Calculations on the isolated neutral Nb–Mo diatomic system (lowest electronic state found, unrestricted calculation) with scalar-relativistic Hartree-Fock (remark: unlike r2SCAN's) yield a number of unpaired electrons (n_α − n_β) at r = 0.4 Å of 3, a number of unpaired electrons (n_α − n_β) at r = 0.45 Å of 3 and a number of unpaired electrons (n_α − n_β) at r = 0.5 Å of 3. With PBEsol on rescaled r2SCAN geometries, we obtain for a suspended 1.06 nm diameter [100]-oriented nanowire of tantalum metal (Ta) (Im-3m) (16 atoms in one repeat length) (remark: run without spin, though it may be magnetic) a density of states at the Fermi level of 1.38 states/(eV atom). Calculations on the isolated neutral Zr–Mo diatomic system (lowest electronic state found, unrestricted calculation) with scalar-relativistic r2SCAN yield a total spin squared ⟨S²⟩ at an interatomic distance of 0.7 Å of 0.00, a total spin squared ⟨S²⟩ at an interatomic distance of 0.8 Å of 0.00, a total spin squared ⟨S²⟩ at an interatomic distance of 0.9 Å of 0.00, a total spin squared ⟨S²⟩ at an interatomic distance of 1 Å of 0.00, a total spin squared ⟨S²⟩ at an interatomic distance of 1.1 Å of 0.00 and a total spin squared ⟨S²⟩ at an interatomic distance of 1.2 Å of 0.00. Calculations on an O atom (bonded to 1 In and 3 Ga; 3.02 Å from the defect) at an O vacancy (charge +2; the missing O was bonded to 3 In and 1 Zn; nearest metals In at 2.2 Å, In at 2.3 Å, In at 2.6 Å, Zn at 2.7 Å and Ga at 3.1 Å) in InGaZnO4 (amorphous, quench rate = 3 K/ps) with r2SCAN meta-GGA (remark: such values missed their lab check; a learned potential made the glass) yield a nuclear quadrupole coupling constant C_Q of ¹⁷O of 2.84 MHz and an EFG tensor asymmetry of 0.50.